Computed values

formula & case & method & remark & result \\
\hline
wurtzite CdS (P6₃mc) in which Ga replaces 6.25% of the Cd atoms, a dopant density of 1.2×10²¹ cm⁻³ & periodic dopant array, charge state q = 0, cell fixed to the undoped r2SCAN+rVV10 lattice, no SOC & HSE06 on r2SCAN geometries & not checked against measurements & Fermi energy above the conduction band edge for jellium doping of the pure host to the same electron density 1.424 eV \\
bulk InN (P63mc) in which germanium occupies 6.25% of the indium positions (impurity density 2.0×10²¹ cm⁻³) & periodic neutral impurities, r2SCAN lattice of the undoped host, spin-orbit coupling neglected & LAK on r2SCAN geometries & not checked against measurements & E_F − E_C (rigid-band approximation, undoped host at the same electron concentration) 2.016 eV; D(E_F) for rigid bands of the pure host at matched electron density 2.9e+21 per eV per cm³ \\